DFT results

Calculations on the gas-phase dissociative ionization e⁻ + AlMe2(NHMe) → AlMe(NHMe)⁺ + CH3 + 2 e⁻ with r2SCAN-D4//ωB97X-D3(BJ) (remark: not checked against measurements) yield a thermochemical threshold E_th(0 K) of 9.73 eV.

Calculations on an O atom (bonded to 2 Ga and 1 Zn; 3.45 Å from the defect) at interstitial H (charge +1; as a hydroxyl; nearest metals Ga at 2.5 Å, Ga at 2.5 Å, Zn at 2.6 Å, In at 2.9 Å and In at 3.2 Å) in amorphous InGaZnO₄ with a low mass density of 4.75 g cm⁻³ with DFT (r2SCAN) (remark: such values missed their lab check; a learned potential made the glass; the structure isn't a minimum in HSE06) yield a nuclear quadrupole coupling constant C_Q of ¹⁷O of 4.97 MHz and an EFG asymmetry parameter η of 0.68.

With PBEsol with a finer k-mesh on r2SCAN+rVV10 geometries, we obtain for a shorted capacitor of wurtzite Al0.75Sc0.25N (0001) between Ta-ended TaC(111) electrodes (8 cation planes thick, ordered alloy with zigzag chains of the rarer cation, rock-salt TaC strained to fit the film, abrupt single-domain model) (remark: the same calculation in HSE06 missed its lab check) an n-type Schottky barrier with polarisation pointing away from the interface of 1.39 eV, an electron barrier height for polarization directed toward the interface of 0.54 eV, a Schottky barrier for holes Φ_Bp (P away from the contact) of 2.05 eV and a hole barrier height for polarization directed toward the interface of 2.90 eV.

With DD-r2SCAN, we obtain for a vacancy of Hf in monoclinic HfO2 in P21/c (net spin 0 μB at charge -2 and 1 μB at charge -3, in a metastable form at charge -3) (remark: one charge is never the lowest (negative U)) a (−2/−3) level relative to the valence band maximum of 2.52 eV and a (−2/−3) level's depth below the conduction band minimum of 4.06 eV.

With transition-state theory on rev-vdW-DF2//r2SCAN+rVV10 (no better than guessing on published processes), we obtain for the initial uptake of RuO4 after the inhibitor (dimethylamino)dimethyl(octyl)silane (100 Pa; a layer with a one-molecule gap in each cell wherever it stays, which leaves SiOCH with none) on bare Cu(111) versus methylated amorphous SiO₂ (SiOCH model) with 2.8 Si-CH₃ per nm² and 1.4 OH per nm² (precursor at 10 Pa) (remark: this method missed its lab check on sticking probabilities; first steps on ideal surfaces, not a film's selectivity; one patch of a glass that a learned potential made; the slab may have a lower form; this approach missed its lab check on selectivity; uptake on Cu(111) may be too high; uptake on SiOCH may be too low) a log10 of the uptake rate ratio of Cu(111) to SiOCH at 150 °C of 13.8, a log10 of the uptake rate ratio of Cu(111) to SiOCH at 250 °C of 11.9 and a log10 of the uptake rate ratio of Cu(111) to SiOCH at 350 °C of 10.6.

Calculations on one impact of a neutral 50 eV Ar atom on initially bare Cu(111), after adding 9.1 Cl per nm² (incident along the normal, aimed at a point 0.1 Å from the middle of the widest gap between the top atoms, on a line that passes 0.09 Å from Cu 0.5 Å below the top and 1.39 Å from Cu 2.5 Å below the top, slab at 0 K, at the moment of the greatest force on the projectile) with DFT (r2SCAN) (remark: not checked against measurements; the pseudopotentials make the closest collision's repulsion too high; one trajectory, not a mean) yield a potential energy change ΔE_pot from the resting slab and far-off projectile of 32.27 eV.

With transition-state theory on rev-vdW-DF2//r2SCAN+rVV10 (no better than guessing on published processes), we obtain for the initial uptake of HfCl4 after the inhibitor (dimethylamino)trimethylsilane (100 Pa; a layer with a one-molecule gap in each cell wherever it stays) on pair of bare Pt(111) and, as its reference, amorphous SiO₂ with 4.1 OH/nm² (precursor at 10 Pa) (remark: this method missed its lab check on sticking probabilities; first steps on ideal surfaces, not a film's selectivity; one patch of a glass that a learned potential made; the slab has a lower form; this approach missed its lab check on selectivity; uptake on Pt(111) may be too high; uptake on SiO2 may be too high) a log10 of the uptake rate ratio of Pt(111) to SiO₂ at 150 °C of 3.1 and a log10 of the uptake rate ratio of Pt(111) to SiO₂ at 250 °C of 3.4.

With r2SCAN ΔSCF on r2SCAN+rVV10 geometries, we obtain for a Hf atom (in C4H12HfN2; bonded to 2 N, and to 3 O of the surface) of the adsorbed product of the step Hf(NMe2)3* → Hf(NMe2)2* + NMe2* (earlier: Hf(NMe2)4 dissociates at its bond to NMe2) on clean wz-ZnO(101̄0) surface (coverage 0.75 per nm²) (remark: not checked against measurements; the product may have lower forms; less sure for a transition metal in a compound) a ΔE_b(Hf 4f7/2) with respect to Hf with 4 N nearest neighbors in gaseous Hf[N(CH3)2]4 of 1.37 eV, an initial-state part of the Hf 4f7/2 shift (relative to Hf bonded to 4 N in gaseous Hf(NMe2)4) of 2.31 eV and a final-state (screening) part of the Hf 4f7/2 shift (relative to Hf bonded to 4 N in gaseous Hf(NMe2)4) of -0.94 eV.